Simulation summary

1. single Ru adatom on Ru(0001) with N preadsorbed at 5.9 × 10¹⁴ atoms/cm², A = 1.02 nm²: rev-vdW-DF2 (remark: this method missed its lab check on clean surfaces) ΔE_form vs. Ru(s) 1.67 eV, coverage-induced change in adsorption energy from the clean surface (positive if weaker) 0.34 eV